Computed values

According to r2SCAN + transition-state theory, H_i defect in amorphous In-Ga-Zn oxide, cation ratio In:Ga:Zn = 4:1:1 (simulation cell of 174 atoms, sample ID 4) (remark: a learned potential made the glass; the activation energy is too high, to judge by measurements) has a log10 of the diffusivity's Arrhenius prefactor in cm²/s (charge +1, 100 to 400 °C) of -0.6.
According to HSE06 (relaxed in HSE06) + transition-state theory with r2SCAN prefactors, interstitial H in amorphous In-Zn oxide (In:Zn = 1:2) (156-atom sample no. 2) (remark: a learned potential made the glass; the activation energy is too high, to judge by measurements; corrected for the glass's own relaxation) has a log10 of the diffusivity's Arrhenius prefactor in cm²/s (charge +1, 100 to 400 °C) of -1.2.
At the HISS + transition-state theory with r2SCAN prefactors level, hydrogen interstitial (H_i) in amorphous In-Zn oxide with In:Zn = 1:1 (simulation cell of 162 atoms, sample ID 3) (remark: a learned potential made the glass; the activation energy is too high, to judge by measurements) shows a log10 of the diffusivity's Arrhenius prefactor in cm²/s (charge +1, 100 to 400 °C) of -0.6.